bare β-Si3N4 (10-10) surface, Cl atom (in Cl2Hf; bonded to Hf, and to Si of the surface) of reacted HfCl4 (split into Cl2Hf (on N and Si) and 2 × Cl (on Si)), coverage = 0.76/nm2 by r2SCAN ΔSCF on r2SCAN+rVV10 geometries (remark: not checked against measurements; other products may be lower) => core-level Cl 2p3/2 binding-energy shift (relative to Cl bonded to Hf in gaseous HfCl4) 0.31 eV, initial-state part of the Cl 2p3/2 shift (relative to Cl bonded to Hf in gaseous HfCl4) 1.61 eV, final-state (screening) part of the Cl 2p3/2 shift (relative to Cl bonded to Hf in gaseous HfCl4) -1.30 eV
(2×2)-O/Ru(0001) (0.25 ML, hcp hollow), Cl atom (in Cl2Si; bonded to Si, and to Ru of the surface) of reacted SiHCl3 (split into Cl2Si (on O and Ru), H (on Ru) and Cl (on Ru)), coverage = 0.99/nm2 by RPBE ΔSCF on r2SCAN+rVV10 geometries (remark: not checked against measurements; other products may be lower) => core-level Cl 2p3/2 binding-energy shift (relative to Cl bonded to Si in gaseous SiHCl3, after adding the adsorbate-free surface's work function) -2.63 eV
amorphous SiO2 surface at a coverage of 4.1 OH per nm², Cl atom (bonded to Ta; Cl-Ta 2.26 Å) of intact adsorbed TaCl5, coverage = 0.69/nm2 by r2SCAN ΔSCF on r2SCAN+rVV10 geometries (remark: not checked against measurements; one small patch, and a learned potential made the glass; the surface is metastable, as it has a lower form) => core-level Cl 2p3/2 binding-energy shift (relative to Cl bonded to Ta in gaseous TaCl5, 2.27 Å from its heavy neighbour) -1.20 eV, initial-state part of the Cl 2p3/2 shift (relative to Cl bonded to Ta in gaseous TaCl5, 2.27 Å from its heavy neighbour) -0.55 eV, final-state (screening) part of the Cl 2p3/2 shift (relative to Cl bonded to Ta in gaseous TaCl5, 2.27 Å from its heavy neighbour) -0.65 eV
pristine NiSi(010) in the Pnma setting with b as the smallest lattice parameter, Cl atom (bonded to Si of the surface) of reacted SiCl4 (split into Cl3Si (on Ni and Si) and Cl (on Si)), coverage = 0.89/nm2 by PBEsol ΔSCF on r2SCAN+rVV10 geometries (remark: not checked against measurements; the thin slab distorts; the surface is metastable, as it has a lower form; other products may be lower) => core-level Cl 2p3/2 binding-energy shift (relative to Cl bonded to Si in gaseous SiCl4, after adding the adsorbate-free surface's work function) -3.35 eV
pristine α-Al2O3(0001), Cl atom (bonded to Si; one of 4 alike) of intact adsorbed Si2Cl6, coverage = 0.73/nm2 by HSE06 ΔSCF on r2SCAN+rVV10 geometries (remark: not checked against measurements; at best metastable, as a reacted form is lower) => core-level Cl 2p3/2 binding-energy shift (relative to Cl bonded to Si in gaseous Si2Cl6) -0.21 eV
MgO(100) (clean surface), Cl atom (bonded to Al, and to Mg of the surface) of intact adsorbed AlMe2Cl, coverage = 0.71/nm2 by r2SCAN ΔSCF on r2SCAN+rVV10 geometries (remark: not checked against measurements) => core-level Cl 2p3/2 binding-energy shift (relative to Cl bonded to Al in gaseous AlMe2Cl) -2.00 eV, initial-state part of the Cl 2p3/2 shift (relative to Cl bonded to Al in gaseous AlMe2Cl) -0.96 eV, final-state (screening) part of the Cl 2p3/2 shift (relative to Cl bonded to Al in gaseous AlMe2Cl) -1.04 eV
RuAl(110) (clean surface), Cl atom (in Cl2Sn; bonded to Sn) of reacted SnCl4 (split into Cl2Sn (on Ru) and 2 × Cl (on Al and Ru)), coverage = 1.00/nm2 by r2SCAN ΔSCF on r2SCAN+rVV10 geometries (remark: not checked against measurements; other products may be lower; a charge-transfer final state, so the main line may lie higher) => core-level Cl 2p3/2 binding-energy shift (relative to Cl bonded to Sn in gaseous SnCl4, after adding the adsorbate-free surface's work function) -3.54 eV, final-state (screening) part of the Cl 2p3/2 shift (relative to Cl bonded to Sn in gaseous SnCl4, after adding the adsorbate-free surface's work function) -2.37 eV
bare Al(111) slab, Cl atom (bonded to 2 Al of the surface) of the adsorbed product of the step MoCl4* → MoCl3* + Cl* (earlier: MoCl5 dissociates at its bond to Cl), coverage = 0.91/nm2 by PBEsol ΔSCF on r2SCAN+rVV10 geometries (remark: not checked against measurements; the product may have lower forms) => core-level Cl 2p3/2 binding-energy shift (relative to Cl bonded to H in gaseous HCl, after adding the adsorbate-free surface's work function) -4.12 eV
bare TiN(100), Cl atom (bonded to Al, and to Ti of the surface; one of 3 alike) of intact adsorbed AlCl3, coverage 0.86 per nm² by PBEsol ΔSCF on r2SCAN+rVV10 geometries (remark: not checked against measurements) => core-level Cl 2p3/2 binding-energy shift (relative to Cl bonded to Al in gaseous AlCl3, after adding the adsorbate-free surface's work function) -3.32 eV
bare (-111) surface of monoclinic HfO2, Cl atom (bonded to 3 Hf of the surface) of the adsorbed product of the step HfCl3* → HfCl2* + Cl* (earlier: HfCl4 dissociates at its bond to Cl), coverage = 0.76/nm2 by HSE06 ΔSCF on r2SCAN+rVV10 geometries (remark: not checked against measurements; the product may have lower forms) => core-level Cl 2p3/2 binding-energy shift (relative to Cl bonded to Hf in gaseous HfCl4) -2.37 eV
GaN(10-10) (clean surface), Cl atom (in Cl2MoO2; bonded to Mo, and to Ga of the surface) of reacted MoO2Cl2 (split into ClMoO2 (on Ga and N) and Cl (on Ga)), coverage = 1.01/nm2 by HSE06 ΔSCF on r2SCAN+rVV10 geometries (remark: not checked against measurements; other products may be lower) => core-level Cl 2p3/2 binding-energy shift (relative to Cl bonded to Mo in gaseous MoO2Cl2) -2.69 eV
chlorine-passivated Si(100)-2×1 surface with a single Cl on every dimer atom, Cl atom (bonded to Si of the surface) of reacted ClF3 (split into Cl (on Si) and 3 × F (on Si)), coverage = 0.85/nm2 by r2SCAN ΔSCF on r2SCAN+rVV10 geometries (remark: not checked against measurements; other products may be lower) => core-level Cl 2p3/2 binding-energy shift (relative to Cl bonded to 3 F in gaseous ClF3) -8.56 eV, initial-state part of the Cl 2p3/2 shift (relative to Cl bonded to 3 F in gaseous ClF3) -5.52 eV, final-state (screening) part of the Cl 2p3/2 shift (relative to Cl bonded to 3 F in gaseous ClF3) -3.04 eV
bare Ir(111) slab, Cl atom (bonded to 3 Ir of the surface) of reacted BCl3 (split into BCl2 (on Ir) and Cl (on Ir)), coverage = 0.98/nm2 by RPBE ΔSCF on r2SCAN+rVV10 geometries (remark: not checked against measurements; other products may be lower) => core-level Cl 2p3/2 binding-energy shift (relative to Cl bonded to B in gaseous BCl3, after adding the adsorbate-free surface's work function) -2.60 eV
bare Cu(111) slab, Cl atom (bonded to Zr, and to Cu of the surface; one of 4 alike) of intact adsorbed ZrCl4, coverage = 1.14/nm2 by r2SCAN ΔSCF on r2SCAN+rVV10 geometries (remark: not checked against measurements) => core-level Cl 2p3/2 binding-energy shift (relative to Cl bonded to Zr in gaseous ZrCl4, after adding the adsorbate-free surface's work function) -2.71 eV, initial-state part of the Cl 2p3/2 shift (relative to Cl bonded to Zr in gaseous ZrCl4, after adding the adsorbate-free surface's work function) -0.20 eV, final-state (screening) part of the Cl 2p3/2 shift (relative to Cl bonded to Zr in gaseous ZrCl4, after adding the adsorbate-free surface's work function) -2.51 eV
adsorbate-free CoSi2(111) cut to expose an intact Si-Co-Si sandwich layer, Cl atom (in Cl3Ta; bonded to Ta) of reacted TaCl5 (split into Cl3Ta (on Co and Si), Cl (on Si) and Cl (on Co and Si)), coverage = 0.91/nm2 by PBEsol ΔSCF on r2SCAN+rVV10 geometries (remark: not checked against measurements; other products may be lower) => core-level Cl 2p3/2 binding-energy shift (relative to Cl bonded to Ta in gaseous TaCl5, the mean over its unlike such atoms, after adding the adsorbate-free surface's work function) -2.66 eV
AlN(10-10) slab with each top Al terminated by a single NH2 and each top N by a single H, Cl atom (in ClH2Si; bonded to Si; accepting 3 H bonds from N) of the adsorbed product of the step N-H* + SiH2Cl2 → N-SiH2Cl* + HCl, coverage = 1.08/nm2 by HSE06 ΔSCF on r2SCAN+rVV10 geometries (remark: not checked against measurements; the product may have lower forms) => core-level Cl 2p3/2 binding-energy shift (relative to Cl bonded to Si in gaseous SiH2Cl2) -4.79 eV
bare Co(0001) slab, Cl atom (in Cl2Si; bonded to Si, and to Co of the surface) of reacted Si2Cl6 (split into Cl3Si2 (on Co) and 3 × Cl (on Co)), coverage = 1.19/nm2 by PBEsol ΔSCF on r2SCAN+rVV10 geometries (remark: not checked against measurements; other products may be lower) => core-level Cl 2p3/2 binding-energy shift (relative to Cl bonded to Si in gaseous Si2Cl6, after adding the adsorbate-free surface's work function) -2.39 eV
bare Mo(110) slab, Cl atom (in C10H9ClHf; bonded to Hf, and to 3 Mo of the surface) of reacted HfCp2Cl2 (split into C10H9ClHf (on Mo), H (on Mo) and Cl (on Mo)), coverage = 0.89/nm2 by PBEsol ΔSCF on r2SCAN+rVV10 geometries (remark: not checked against measurements; other products may be lower) => core-level Cl 2p3/2 binding-energy shift (relative to Cl bonded to Hf in gaseous HfCp2Cl2, after adding the adsorbate-free surface's work function) 0.26 eV
bare cubic TaN(100), distorted, Cl atom (bonded to Ta of the surface) of reacted ClF3 (split into Cl (on Ta) and 3 × F (on Ta)), coverage 0.65 per nm² by r2SCAN ΔSCF on r2SCAN+rVV10 geometries (remark: not checked against measurements; the thin slab distorts; the surface is metastable, as it has a lower form; the slab is probably too thin, so it may be 0.4 eV off; other products may be lower) => core-level Cl 2p3/2 binding-energy shift (relative to Cl bonded to 3 F in gaseous ClF3, after adding the adsorbate-free surface's work function) -11.21 eV, initial-state part of the Cl 2p3/2 shift (relative to Cl bonded to 3 F in gaseous ClF3, after adding the adsorbate-free surface's work function) -7.99 eV, final-state (screening) part of the Cl 2p3/2 shift (relative to Cl bonded to 3 F in gaseous ClF3, after adding the adsorbate-free surface's work function) -3.22 eV
bare (-111) surface of monoclinic ZrO2, Cl atom (bonded to Zr of the surface) of reacted HCl (split into Cl (on Zr) and H (on O)), coverage = 0.75/nm2 by r2SCAN ΔSCF on r2SCAN+rVV10 geometries (remark: not checked against measurements; other products may be lower) => core-level Cl 2p3/2 binding-energy shift (relative to Cl bonded to H in gaseous HCl) -4.15 eV, initial-state part of the Cl 2p3/2 shift (relative to Cl bonded to H in gaseous HCl) -1.35 eV, final-state (screening) part of the Cl 2p3/2 shift (relative to Cl bonded to H in gaseous HCl) -2.80 eV
amorphous InGaZnO4 surface at a coverage of 6.9 OH per nm², Cl atom (in Cl3HOTa; bonded to Ta) of the adsorbed product of the step O-TaCl4* + H2O → O-TaCl3(OH)* + HCl (earlier: TaCl5 binds at O-H and loses Cl as HCl), coverage = 0.86/nm2 by PBEsol ΔSCF on r2SCAN+rVV10 geometries (remark: not checked against measurements; one small patch, and a learned potential made the glass; the surface is metastable, as it has a lower form; the product may have lower forms) => core-level Cl 2p3/2 binding-energy shift (relative to Cl bonded to Ta in gaseous TaCl5, the mean over its unlike such atoms) -1.99 eV